Calculated properties

ZnHf2N [P63/mmc] by DFT-r2SCAN → lowest Γ-point phonon frequency excluding acoustic modes (imaginary reported as negative) 47.95 cm⁻¹
IrV2Ti [P42/mmc] by DFT-PBEsol (remark: without LO-TO splitting) → highest Γ-point phonon frequency 373 cm⁻¹
InGa3ScN5 [Imm2] by DFT-HSE06 → Ga–neighbour distance averaged over the 6 closest atoms 2.166 Å
GaAu2CdBa [I-4m2] by r2SCAN+D3(BJ)-ATM+SOC → formation enthalpy -0.56 eV atom⁻¹
V4ZnC2P [P-6m2] by DFT-r2SCAN → intrinsic resistivity at 300 K 32.6 uOhm cm
CoCr3Nb2 [R-3m] by DFT-PBEsol → electronic density of states near the Fermi level (within about 0.2 eV) 1.561 states/eV per atom, isotropic shear modulus μ (Hill approximation) 74.82 GPa, VRH Young's modulus 203.8 GPa, c11 347.1 GPa, c12 218.8 GPa, c13 170.3 GPa
ReB2 [R-3m], (10-10)-plane biaxial strain: -0.8% by BEEF-vdW → electronic density of states near the Fermi level (within about 0.2 eV) 0.293 states/eV per atom, total energy per atom referenced to zero strain 2.661 meV/atom, average in-plane stress (tensile positive) -5.790 GPa
AlGa4P2As3 [R3m] by MS2 → electron effective mass m* 0.10 mₑ